Th4AsP3 in No. 229, silicon replacing arsenic, 1 in 4 / r2SCAN / near-Fermi-level density of states (DOS, window half-width ≈ 0.4 eV) 0.655 states/eV per atom
Ta3Nb in No. 225 / r2SCAN / near-Fermi-level density of states (DOS, window half-width ≈ 0.4 eV) 1.282 states/eV per atom
Ti3Ta3Al2C4 in No. 164, zirconium replacing tantalum (6-fold site), 1 in 12 / r2SCAN / near-Fermi-level density of states (DOS, window half-width ≈ 0.4 eV) 0.300 states/eV per atom
A15 triniobium aluminide, zirconium replacing niobium, 16.7% Zr / r2SCAN (remark: doubtful: the average over energy may be far from the value at the Fermi level itself, and can even change the other way) / near-Fermi-level density of states (DOS, window half-width ≈ 0.4 eV) 1.207 states/eV per atom
HfWN2 in No. 187 / PBEsol / near-Fermi-level density of states (DOS, window half-width ≈ 0.4 eV) 0.184 states/eV per atom
Bi2RuFeO6 in No. 146 / r2SCAN (remark: not the ground state) / near-Fermi-level density of states (DOS, window half-width ≈ 0.4 eV) 0.347 states/eV per atom / spin polarization near EF -93.07 % / largest local spin magnetic moment μ_spin 3.714 μ_B
CaHgBi in No. 216 / PBEsol / near-Fermi-level density of states (DOS, window half-width ≈ 0.4 eV) 0.563 states/eV per atom
TiAl3 in C2/m / r2SCAN / near-Fermi-level density of states (DOS, window half-width ≈ 0.4 eV) 0.543 states/eV per atom
Ta2SiGe in No. 44 / r2SCAN+SOC / near-Fermi-level density of states (DOS, window half-width ≈ 0.4 eV) 0.370 states/eV per atom
rock-salt lanthanum arsenide in No. 225, calcium replacing lanthanum, 12.5% Ca / PW91 / near-Fermi-level density of states (DOS, window half-width ≈ 0.4 eV) 0.326 states/eV per atom
WTaS3Se in P3m1, neutral S-on-Ta antisite (next to 6 S), 36-atom cell / r2SCAN+D3(BJ) / near-Fermi-level density of states (DOS, window half-width ≈ 0.4 eV) 0.261 states/eV per atom
Ti3W3C5 in No. 8, neutral vacant titanium site (site 1 of 2), 33-atom cell / r2SCAN+SOC / near-Fermi-level density of states (DOS, window half-width ≈ 0.4 eV) 0.314 states/eV per atom
ZnMn2S4 in No. 141, gallium replacing zinc, 1 in 4 / PBEsol / near-Fermi-level density of states (DOS, window half-width ≈ 0.4 eV) 0.582 states/eV per atom / spin polarization near EF -69.90 % / total spin magnetic moment of the cell 15.28 μ_B / largest local spin magnetic moment μ_spin 1.856 μ_B
TaVTeSe7 in P1 / PBE / near-Fermi-level density of states (DOS, window half-width ≈ 0.4 eV) 0.317 states/eV per atom / spin polarization near EF 5.08 % / largest local spin magnetic moment μ_spin 0.454 μ_B / enthalpy of mixing ΔH_mix from the P422 end members TaVTe8 and TaVSe8 0.283 meV atom⁻¹
Ti4CN in No. 65, tin replacing titanium (next to 2 C and 1 N), 1 in 16 / PBEsol / near-Fermi-level density of states (DOS, window half-width ≈ 0.4 eV) 0.586 states/eV per atom
KHg2 in Imma, Na substituting for K, 1 in 8 / PBEsol / near-Fermi-level density of states (DOS, window half-width ≈ 0.4 eV) 0.454 states/eV per atom
PtCuAl4 in No. 166, neutral vacant aluminum site (4-fold site), 24-atom cell / r2SCAN / near-Fermi-level density of states (DOS, window half-width ≈ 0.4 eV) 0.312 states/eV per atom
TaNb3C4 in No. 187, neutral vacant tantalum site, 32-atom cell / PBE (remark: doubtful: the average over energy may be far from the value at the Fermi level itself, and can even change the other way) / near-Fermi-level density of states (DOS, window half-width ≈ 0.4 eV) 0.346 states/eV per atom
MnFeIn4O8 in No. 216 / PBEsol (remark: not the ground state; doubtful) / near-Fermi-level density of states (DOS, window half-width ≈ 0.4 eV) 0.232 states/eV per atom / spin polarization near EF -89.87 %
BaSrCd2 in No. 225 / LAK / near-Fermi-level density of states (DOS, window half-width ≈ 0.4 eV) 0.813 states/eV per atom / enthalpy of mixing ΔH_mix from the Pm-3m end members SrCd and BaCd 5.950 meV atom⁻¹
Hf2Zr3N5 in No. 71 / r2SCAN / near-Fermi-level density of states (DOS, window half-width ≈ 0.4 eV) 0.290 states/eV per atom
HfTi2VO8 in Cmmm, neutral O vacancy (next to 2 Ti and 1 V), 24-atom cell / MS2 (remark: doubtful) / near-Fermi-level density of states (DOS, window half-width ≈ 0.4 eV) 0.171 states/eV per atom / spin polarization near EF 67.86 %
TiIrO4 in No. 65, aluminum replacing iridium, 1 in 4 / vdW-DF-cx / near-Fermi-level density of states (DOS, window half-width ≈ 0.4 eV) 0.347 states/eV per atom
Pd2GeSi in No. 8 / LDA / near-Fermi-level density of states (DOS, window half-width ≈ 0.4 eV) 0.265 states/eV per atom
Ti2Pd3Si2 in R3m / PW91 / near-Fermi-level density of states (DOS, window half-width ≈ 0.4 eV) 0.452 states/eV per atom
Ti4Ge2Ni5Si in C2 / r2SCAN / near-Fermi-level density of states (DOS, window half-width ≈ 0.4 eV) 0.727 states/eV per atom
LiPd2Sn in No. 225, iron replacing palladium, 1 in 16 / r2SCAN / near-Fermi-level density of states (DOS, window half-width ≈ 0.4 eV) 0.385 states/eV per atom / spin polarization near EF -4.26 % / total spin magnetic moment of the cell 1.945 μ_B / largest local spin magnetic moment μ_spin 2.547 μ_B
dhcp cobalt in No. 194 / r2SCAN / near-Fermi-level density of states (DOS, window half-width ≈ 0.4 eV) 0.794 states/eV per atom / spin polarization near EF -67.88 % / largest local spin magnetic moment μ_spin 1.843 μ_B; vs observed: Co (phase not stated): ordered moment = 1.71 μB (for Co, net of 3d and 4s parts, neutron diffraction)
TaNbVN3 in No. 174, sulfur replacing nitrogen, 11.1% S / r2SCAN+rVV10 / near-Fermi-level density of states (DOS, window half-width ≈ 0.4 eV) 0.321 states/eV per atom
MoVS2Se2 in No. 156, neutral vacant molybdenum site, 24-atom cell / rev-vdW-DF2 / near-Fermi-level density of states (DOS, window half-width ≈ 0.4 eV) 0.608 states/eV per atom / spin polarization near EF -6.09 % / total spin magnetic moment of the cell 2.86 μ_B / largest local spin magnetic moment μ_spin 0.668 μ_B
Ga5N2P2As in No. 8, silicon replacing nitrogen (site 1 of 2), 1 in 6 / LDA / near-Fermi-level density of states (DOS, window half-width ≈ 0.4 eV) 0.110 states/eV per atom
SnGe2 in P-3m1, P substituting for Ge (next to 4 Ge), 1 in 16 / PBEsol / near-Fermi-level density of states (DOS, window half-width ≈ 0.4 eV) 0.152 states/eV per atom